Formula & Space group & System & Theory & Result \\
\hline
W$_2$NaRb$_3$O$_8$ & P-3m1, No. 164 & substitutional Cl on the O site (2-fold site), substituted fraction x = 1/24 & r2SCAN+rVV10 & ΔE$_{sub}$ 2.90 eV \\
Hf$_4$Se & - & (100)-cut slab, around 8 angstroms thick, outermost hafnium swapped out for zirconium & r2SCAN & workfunction 3.09 eV \\
CrB-type AlZr & Cmcm, No. 63 & - & r2SCAN+SOC & density of states N(E) averaged over approximately E$_F$ ± 0.4 eV 0.719 states/eV per atom \\
Cu$_4$YP$_2$(001) slab & P4$_2$/mnm, No. 136 & film thickness 3.7 Å & HISS & theoretical band-gap energy 0.00 eV \\